DFT results

near-interfacial V_O defect containing 2 added F atoms, a-HfO2 on a-In3GaZn2O8, at a depth of 2.9 Å in amorphous In3GaZn2O8 from interface 1 by DFT-r2SCAN (remark: one site in one model; includes a wider rearrangement of the stack; a lower structure may be missing; its depth differs with its charge; not checked against measurements) → Eb (positive = bound) vs. 2 isolated interstitial F atoms 5.4 Å into a-In3GaZn2O8, EF at the VBM of a-In3GaZn2O8 2.99 eV